Compound & Space group & System & Theory & Median energy of the optical transitions [eV] \\
\hline
monoclinic BiNbO4 (bismuth niobate) & C2 & keeping the BiVO4 lattice & r²SCAN & 7.395 \\